When Ga on As's site next to N on As's site in zinc-blende GaAs in F-43m (charge -1, Cs symmetry, local vibrational mode: the 2nd highest of 3) is calculated with PBEsol at r2SCAN's lattice (remark: the cell may be too small), the harmonic wavenumber (64-site cell, one k-point) is 437 cm-1.

We ran r2SCAN+rVV10 on the band of the skeletal bend at CH bonded to two C and Ru (mixed with the Ru-C stretch of CH bonded to two C and Ru; the lower in wavenumber of 2 such; one mode per cell) at the reacting site after the step C5H5* → C5H4* + H* (earlier: Cp is adsorbed alone) on adsorbate-free Ru(0001) (1.0 nm² cell) (remark: such values missed their lab check in r2SCAN+rVV10; the product may have lower forms) and found that its harmonic wavenumber is 621 cm-1 and its harmonic wavenumber with D in place of H is 568 cm-1.

We ran GGA-PBEsol on the band of the rock of CH3 bonded to N (the 3rd highest in wavenumber of 4 such; 5 modes per cell) at the reacting site after the step O-SiMe3* + SiH(NMe2)3 → O-SiH(NMe2)2* + SiMe3(NMe2) (earlier: SiMe3(NMe2) binds at O-H and loses NMe2 as HNMe2) on α-cristobalite SiO₂(101) surface with 4.9 single silanol groups per nm² (1.6 nm² cell) (remark: such values missed their lab check in r2SCAN+rVV10; the product may have lower forms) and found that its harmonic wavenumber (intensity-weighted mean) is 1129 cm-1.

We ran PBEsol at r2SCAN's lattice on the nitrogen self-interstitial next to a substitutional iron impurity at the gallium site (Nᵢ–Fe_Ga) in wurtzite gallium mononitride in P6₃mc (charge 0, Cs symmetry, local vibrational mode: the 2nd highest of 4, mainly a stretch of Fe-N) and found that its harmonic wavenumber is 857 cm-1.

When Sc on Si's site next to interstitial O in 4H-SiC in P63mc (4H polytype, charge +1, C1 but nearly Cs symmetry, local vibrational mode: the 2nd highest of 2, mostly of atoms other than the defect's O) is calculated with RPBE at r2SCAN's lattice (remark: the ground state's spin is unsure; may lie within the host's longitudinal optical band), the harmonic wavenumber is 952 cm-1.

We ran rev-vdW-DF2 on the band of the scissor of NH2 bonded to Si (one mode per cell) at the reacting site before the step N-H* + SiHCl3 → N-SiHCl2* + HCl on β-Si₃N₄(0001) with NH₂ and NH coverages of 6.0 and 6.0 nm⁻² (1.5 nm² cell) (remark: such values missed their lab check in r2SCAN+rVV10) and found that its harmonic wavenumber is 1479 cm-1.

We ran r2SCAN+rVV10 on the band of the symmetric C-H stretch of CH3 bonded to Si (the lower in wavenumber of 2 such; one mode per cell) at the reacting site after the step SiMe2(NMe2)2 → SiMe2(NMe2)* + NMe2* on HfO₂(-111) (monoclinic, clean surface) (1.3 nm² cell) (remark: such values missed their lab check in r2SCAN+rVV10; the product may have lower forms) and found that its harmonic wavenumber is 2968 cm-1, its anharmonic wavenumber (Morse estimate) is 2828 cm-1 and its harmonic wavenumber with D in place of H is 2139 cm-1.

We ran GGA-PBEsol on the band of the symmetric Co-C stretch of CH bonded to two C and Co (one mode per cell) at the reacting site after the step CoCp(CO)2 → Co(C5H5)(CO)* + CO* on adsorbate-free Mo(110) (1.1 nm² cell) (remark: such values missed their lab check in r2SCAN+rVV10; the product may have lower forms) and found that its harmonic wavenumber is 409 cm-1.

When the band of the symmetric stretch of H bonded to Ge and Si (one mode per cell) at the reacting site after the step Ge2H6(g) → Ge2H5* + H* (at the two atoms of one dimer (bare Ge and bare Ge)) on clean (2 × 1) Si(001) surface (2.4 nm² cell) is calculated with r2SCAN+rVV10 (remark: the product may have lower forms), the harmonic wavenumber is 921 cm-1 and the harmonic wavenumber with D in place of H is 656 cm-1.

When the band of the Ge-S stretch of SH bonded to Ge (mixed with the Ge-S stretch of S bonded to Ge and Si; 2 modes per cell) at the reacting site after the step S-H* + SiMe3(NMe2) → S-SiMe3* + HNMe2 on 2×1-reconstructed (100) face of germanium with each row consisting of identically oriented SH–Ge–Ge–H dimers (1.3 nm² cell) is calculated with GGA-PBEsol (remark: the product may have lower forms), the harmonic wavenumber (intensity-weighted mean) is 365 cm-1.

When a substitutional sodium impurity at the zinc site next to a substitutional fluorine impurity at the oxygen site (Na_Zn–F_O) in wurtzite zinc monoxide (charge 0, Cs symmetry, local vibrational mode: the highest of 2, shared by the defect's F and Na, in a phonon gap) is calculated with RPBE at r2SCAN's lattice (remark: its lab check passed, but had no case like this), the harmonic wavenumber is 343 cm-1.

We ran r2SCAN+rVV10 on the band of the rock of CH3 bonded to Sn (the lower in wavenumber of 2 such; 3 modes per cell) at the reacting site before the step O-SnMe3* + H2O → O-SnMe2(OH)* + CH4 (earlier: SnMe4 binds at O-H and loses Me as CH4) on amorphous InGaZnO₄ surface with 6.9 OH groups per nm² (1.2 nm² cell) (remark: such values missed their lab check in r2SCAN+rVV10; one small patch, and a learned potential made the glass) and found that its harmonic wavenumber (intensity-weighted mean) is 724 cm-1 and its harmonic wavenumber with D in place of H is 550 cm-1.

When a substitutional calcium impurity at the gallium site next to a substitutional beryllium impurity at the gallium site (Ca_Ga–Be_Ga) in beta-gallium sesquioxide (charge 0, at a 6-fold site of Ga and a 4-fold site of Ga, C1 symmetry, local vibrational mode: the 2nd highest of 2, shared by the defect's O and Be) is calculated with RPBE at r2SCAN's lattice (remark: its lab check passed, but had no case like this), the harmonic wavenumber is 873 cm-1.

We ran r²SCAN on Al on La's site next to Zr on La's site in hexagonal La2O3 in P-3m1 (charge +1, C1 but nearly Cs symmetry, local vibrational mode: the 3rd highest of 4 found about its light atoms) (remark: its lab check passed, but had no case like this) and found that its harmonic wavenumber is 651 cm-1 and its harmonic wavenumber (¹⁸O in place of ¹⁶O at an O 1.81 Å from the defect's Al) is 643 cm-1.

We ran HSE06 at r2SCAN's lattice on a substitutional silicon impurity at the aluminum site next to a substitutional carbon impurity at the aluminum site (Si_Al–C_Al) in alpha-aluminum(III) oxide in R-3c (charge -1, C1 symmetry, local vibrational mode: the 3rd highest of 5) (remark: its lab check passed, but had no case like this) and found that its harmonic wavenumber is 1018 cm-1.

We ran HSE on a hydrogen interstitial next to a substitutional fluorine impurity at the sulfur site (Hᵢ–F_S) in molybdenite (moly disulfide) in P6₃/mmc (2H polytype, at the measured lattice, charge -1, Cs symmetry, local vibrational mode: the 3rd highest of 4) and found that its harmonic wavenumber is 875 cm-1.

We ran HSE06 at r2SCAN's lattice on C on N's site next to a vacancy of N in BN in F-43m (charge +1, Cs symmetry, local vibrational mode: the only one, mainly a stretch of B-C) (remark: may lie within the host's longitudinal optical band) and found that its harmonic wavenumber is 1364 cm-1.